First-principles data

rhombohedral ScAlCO (01-12) on top of rock-salt NaH (100) was studied in r2SCAN+rVV10, where its work of separation equals 0.97 J/m², its shortest distance across equals 1.76 Å and its interface dipole equals 1.12 eV.
trigonal HfTe2 (0001) on top of triclinic Fe3Al2Si3 (001) was studied in r2SCAN+rVV10 (remark: this method failed a lab check: work of separation), where its work of separation equals 0.86 J/m².
I-42d CuBS2(101) on Pca21 HfO2(100) was studied in r2SCAN+rVV10 with HSE06 band edges, where its valence offset (film less substrate) equals 3.21 eV and its conduction offset (film less substrate) equals -0.10 eV.
PdGe on AlGaN2(000-1) was studied in r2SCAN with HSE06 band edges (remark: this method failed its lab check), where its electron barrier equals 2.66 eV and its hole barrier equals 1.53 eV.
P42/mnm RuO2(110) on Pmn21 Cu2HgSiSe4(010) was studied in r2SCAN+rVV10 with HSE06 band edges (remark: this method failed a lab check: a barrier's change between two metals on one substrate), where its electron barrier equals 0.33 eV and its hole barrier equals 0.71 eV.
a ScSi/Si (001) stack, with segregated Zr was studied in r²SCAN, where its interface energy equals 0.62 J/m².
a Nb (110) coating on HfO2 (001) (tetragonal zirconia type) was studied in r2SCAN+rVV10, where its spacing equals 1.44 Å.
Within r2SCAN with HSE06 band edges, a-ZrO2 with a crystalline TiAlC2 overlayer, interfacial oxygen 4.5 nm⁻² (remark: a learned potential made the glass; doubtful) is found to have a hole barrier of 4.197 eV.
Within r2SCAN+rVV10, a TiN (001) coating on α-MoB-type MoB (110) is found to have a work of separation of 2.28 J/m², a work of adhesion (at most twice the metal's surface energy) of 2.28 J/m², a contact angle of 74 degrees and a spacing of 2.04 Å.
Within r2SCAN+rVV10 with HSE06 band edges, a Re (0001) coating on paratellurite-type TeO2 (101) is found to have an electron barrier of 1.86 eV.
Within r²SCAN, a ScGa2/Si (110) stack is found to have an interface energy of 0.73 J/m².
Within r2SCAN+rVV10 with HSE06 band edges, Pm-3m ZrRh3(100) on P4/nmm SnO(001) (remark: this method failed a lab check: a barrier's change between two metals on one substrate) is found to have an electron barrier of 0.04 eV and a hole barrier of 0.20 eV.
Within r2SCAN+rVV10 with HSE06 band edges, cubic Rb2PbCl6 (111) with a trigonal CaMg2As2 (0001) overlayer is found to have a valence offset (film less substrate) of 1.52 eV and a conduction offset (film less substrate) of 1.08 eV.
Within r2SCAN with HSE06 band edges, ErS on GaN(10-10) (remark: this method failed its lab check; 4f levels left out) is found to have an electron barrier of 0.92 eV and a hole barrier of 2.23 eV.
Within r2SCAN+rVV10, cubic LuPd (110) on top of double perovskite Ca3WO6 (10-1) is found to have a shortest distance across of 2.02 Å and an interface dipole of 0.48 eV.
Pnma PbBr2(100) on P42/mnm MgTa2O6(100) was studied in r2SCAN+rVV10, where its work of separation equals 0.45 J/m², its shortest distance across equals 2.48 Å and its interface dipole equals -0.21 eV.
Within r2SCAN+rVV10 with HSE06 band edges, tetragonal ZnGeP2 (100) with a TiO2 (112) (I41/amd) overlayer is found to have a valence offset (film less substrate) of -2.52 eV and a conduction offset (film less substrate) of -0.80 eV.
Within r2SCAN+rVV10 with HSE06 band edges, P4/nmm LiOH(001) on P213 RuGe(100) is found to have a valence offset (film less substrate) of -3.64 eV and a conduction offset (film less substrate) of 1.99 eV.
Within r2SCAN+rVV10 with HSE06 band edges, fcc Pd (111)/β-TeO3 (0001) (remark: this method failed a lab check: a barrier's change between two metals on one substrate) is found to have an electron barrier of -0.06 eV and a hole barrier of 3.21 eV.
a Ca (111) coating on C (0001) (graphite type) was studied in r2SCAN+rVV10 (remark: this method failed its lab check), where its work of separation equals 0.91 J/m², its work of adhesion (at most twice the metal's surface energy) equals 0.91 J/m² and its contact angle equals 52 degrees.
Within r2SCAN+rVV10, tetragonal TiAl3 (112) on top of antiperovskite Sr3BiN (100) (remark: this method failed a lab check: work of separation) is found to have a work of separation of 1.50 J/m².
cubic AlAs (110) with a cubic RuGe (110) overlayer was studied in r2SCAN+rVV10 with HSE06 band edges, where its valence offset (film less substrate) equals 0.96 eV and its conduction offset (film less substrate) equals -0.47 eV.
P63/mmc C(0001) on Pm-3m NbRh3(100) was studied in r2SCAN+rVV10, where its work of separation equals 0.97 J/m², its shortest distance across equals 2.17 Å and its contact potential equals -0.84 eV.
Within r2SCAN+rVV10, Pnma Ba3GeO(010) on Imm2 SrSi6N8(010) is found to have a work of separation of 1.11 J/m², a shortest distance across of 1.65 Å and an interface dipole of -2.53 eV.
Within r²SCAN, a ScP/c-BN (110) stack is found to have an interface energy of 2.83 J/m².
Within r2SCAN+rVV10, Fm-3m MgO(100) on Pnma LaYO3(100) is found to have a work of separation of 0.86 J/m², a shortest distance across of 2.07 Å and an interface dipole of -0.04 eV.
orthorhombic MgTe2O5 (001) on top of tetragonal GeO2 (100) was studied in r2SCAN+rVV10, where its work of separation equals 0.22 J/m², its shortest distance across equals 2.82 Å and its interface dipole equals -0.68 eV.
Within r2SCAN with HSE06 band edges, a-HfSiO4 with a crystalline Os overlayer, interfacial oxygen 7 nm⁻² (remark: a learned potential made the glass; doubtful) is found to have a hole barrier of 2.944 eV.
Within r²SCAN, substitutional Ga on the Si site at the type-A NiSi2/Si(111) interface (sheet concentration of 1.95×10¹⁴ atoms/cm²) (remark: an idealized interface; this method failed its lab check) is found to have an electron barrier of 0.59 eV and a hole barrier of 0.19 eV.
Within r2SCAN+rVV10, a Mo (110) coating on SnO2-ended cubic perovskite-type BaSnO3 (001) is found to have a spacing of 1.27 Å.
a ZrGa2/InP (001) stack was studied in r2SCAN with HSE06 band edges (remark: this method failed its lab check), where its electron barrier equals 0.33 eV and its hole barrier equals 1.01 eV.
a-ZrO2 with a crystalline Rh overlayer, interfacial oxygen 7 nm⁻² was studied in r2SCAN with HSE06 band edges (remark: a learned potential made the glass; doubtful), where its hole barrier equals 2.042 eV.